Calculated properties

Within HSE06@PBE, Pt2NaS3 [R-3m] is found to have a calculated band gap of 1.88 eV.

ordered Ge0.75Si0.25C [P3m1] was studied in r²SCAN, where its calculated band gap equals 1.43 eV.

Within HSE06, Hg2MgCdSTe3 [Pmm2] is found to have a calculated band gap of 0.73 eV.

Within LDA, Al5RuW2 [P4/mmm] (+1.12% shear strain between [100] and [001]) is found to have a calculated band gap of 0.00 eV.

PdPtFeMn [Pmmm] was studied in r²SCAN+rVV10, where its calculated band gap equals 0.00 eV.

ordered Ga0.5Al0.5N [P3m1] (+0.5% biaxial strain in the (0001) plane) was studied in PBE+D3(BJ), where its calculated band gap equals 2.89 eV.

AlGa2InO6 [R3] (+1% biaxial strain in the (0001) plane, other dimensions held) was studied in PBE+D3(BJ), where its calculated band gap equals 2.25 eV.

Within HSE06@PBE, YLuO3 [P-3m1] (-0.5% biaxial strain in the (0001) plane) is found to have a calculated band gap of 6.15 eV.

A sheet of WMoTe4 was studied in LDA (VWN), where its calculated band gap equals 1.04 eV.

Within LAK, ZrAl2SrO6 [R32] (at 3 GPa) is found to have a calculated band gap of 4.05 eV.

Within HSEsol, ordered AlAs0.5Sb0.5 [Pmm2] is found to have a calculated band gap of 1.52 eV.

KCsGe2Br6 [Pm] (on the lattice of CsRbGe2Br6) was studied in PBE0@PBE, where its calculated band gap equals 4.73 eV.